| Formula | Space group | Case | Method | Remark | Result |
|---|---|---|---|---|---|
| ytterbium titanium tungsten oxide YbTiWO<sub>6</sub> | P4mm, no. 99 | - | PBE | - | calculated band gap 0.00 eV |
| yttrium monoaluminate (YAlO<sub>3</sub>) | Imma, no. 74 | +1.5% strain along the [001] axis, no transverse cell relaxation | PBEsol | - | electron effective mass 0.80 m_e |
| SbNbTe4 | P-6m2 | at 2 GPa | PBE+D3(BJ) | - | lattice constant a 3.605 Å; lattice constant c 13.96 Å; density 7.660 g/cm³; mean distance to the nearest neighbour 2.905 Å; shortest distance from Sb to its first shell of neighbours 3.030 Å; longest distance from Sb to its first shell of neighbours 3.030 Å |
| iron oxide Fe<sub>7</sub>O<sub>8</sub> | R-3m, no. 166 | -3% axial strain in the [0001] direction | PBEsol | - | volume 9.8 Å³/atom |
| sodium silver oxide Na<sub>3</sub>AgO | Pm-3m, no. 221 | - | r2SCAN | - | volume 19.3 Å³/atom |
| SiO2 | I41/amd | -0.8% uniaxial strain along [100] | BKS (force field) | - | energy relative to the unstrained cell 0.874 meV/atom; uniaxial stress, positive in tension -4.265 GPa |
| tungsten molybdenum ruthenium oxide WMoRuO<sub>9</sub> | P4mm, no. 99 | +2% biaxial strain in (110), no Poisson relaxation | PET-OMat-S (machine-learned potential) | - | energy relative to the unstrained cell 10.48 meV/atom; mean in-plane stress, positive in tension 5.760 GPa |
| potassium tin tungsten oxide K<sub>2</sub>SnWO<sub>6</sub> | P4/mmm, no. 123 | - | PBEsol | - | density of states within about 0.2 eV of the Fermi level 0.084 states/eV per atom |
| InAlB<sub>2</sub>Sb<sub>4</sub> | Cm, no. 8 | - | PBE | - | density of states within about 0.2 eV of the Fermi level 0.123 states/eV per atom |
| In2GaAlO6 | P-6m2 | - | PBEsol | - | calculated smallest direct gap 2.124 eV |
| GeSi<sub>3</sub>O<sub>8</sub> | C2/m, no. 12 | pressure: 2 GPa | PBEsol | - | calculated band gap 3.94 eV |
| gallium aluminum arsenide Ga<sub>2</sub>AlAs<sub>3</sub> | Cm, no. 8 | - | SCAN | - | calculated band gap 1.01 eV |
| SiGe | P6<sub>3</sub>/mmc, no. 194 | - | PBE | - | formation energy 0.35 eV/atom |
| lithium silver antimonide Li<sub>2</sub>AgSb | Cmcm, no. 63 | - | MACE-MPA-0 (machine-learned potential) | without LO-TO splitting | highest zone-center phonon 348 cm-1 |
| barium strontium zirconium oxide BaSrZr<sub>2</sub>O<sub>6</sub> | R3m, no. 160 | - | PBEsol | doubtful | hole mass (harmonic mean over directions) 1.288 m_e |
| Tl2LiFeF6 | P-3m1 | - | PBE | - | formation energy -2.20 eV/atom |